hexagonal PuF3 (plutonium trifluoride) [P63/mmc, hexagonal], +1.6% uniaxial strain along [11-20]
functional: DFT (PBEsol)
lattice parameter along the a axis: 4.061 Å
c: 7.101 Å
mass density: 9.743 g cm⁻³
mean nearest-neighbour (NN) spacing: 2.337 Å
shortest center-to-vertex distance in the F coordination polyhedron: 2.335 Å
first-shell F bond distance (max.): 2.679 Å
expt.: unstrained PuF3 (P63/mmc): a = 4.095, c = 7.255 Å, density = 9.488 g/cm³

tetragonal Al4Co3Pt [P4/mmm, tetragonal]
functional: MVS
optical reflectivity at a wavelength of 589 nm: 48.73 %
refractive index n (λ = 589 nm): 2.367
extinction coefficient at 589 nm: 2.670
refractive index n (λ = 193 nm): 2.369
extinction coefficient at 193 nm: 2.105